Computed values

crystal & space group & method & mean free path of electrons at 300 K in r2SCAN [nm] \\
\hline
LaRhH3 (lanthanum rhodium hydride) & No. 221 & phonons alone in r²SCAN, at 300 K & 6.2 \\
SrCaPd4 & F-43m & phonons alone in r²SCAN, at 300 K & 12.9 \\
Ru2AlSi & Fm-3m & phonons alone in r²SCAN, at 300 K & 18.3 \\
Mg2Pd4Si (magnesium palladium silicide) & No. 123 & phonons alone in r²SCAN, at 300 K & 18.9 \\
SrMg4Ge (strontium magnesium germanide) & No. 63 & phonons alone in r²SCAN, at 300 K & 14.3 \\
AcB6 (actinium boride) & No. 221 & phonons alone in r²SCAN, at 300 K & 34.2 \\
intermetallic Li3Ir2 & No. 166 & phonons alone in r²SCAN, at 300 K & 12.4 \\
CaNiPN & No. 129 & phonons alone in r²SCAN, at 300 K & 6.1 \\
ordered Zr0.5Ti0.5N & No. 166 & phonons alone in r²SCAN, at 300 K & 3.7 \\
HfTiTcB2 & Pmc21 & phonons alone in r²SCAN, at 300 K & 16.8 \\
L12 PaIr3 & - & phonons alone in r²SCAN, at 300 K & 22.1 \\
LiCuH3 & Pm-3m & phonons alone in r²SCAN, at 300 K & 11.3 \\